DFT results

HSE12 run on Al₃GaO₄ (C2), (001) in-plane biaxial strain of -2% finished: lowest photon energy hν with α ≥ 10 μm⁻¹ = 3.796 eV, spectral reflectance at 589 nm = 11.29 %, refractive index n (λ = 589 nm) = 2.012, k at 589 nm = 0.000, refractive index n (λ = 193 nm) = 2.147, k at 193 nm = 0.687
DFT-HSE06 run on Au₂CdSiS₃Se (Cm) finished: lowest photon energy hν with α ≥ 10 μm⁻¹ = 3.213 eV, spectral reflectance at 589 nm = 21.58 %, refractive index n (λ = 589 nm) = 2.735, k at 589 nm = 0.024, refractive index n (λ = 193 nm) = 2.143, k at 193 nm = 1.535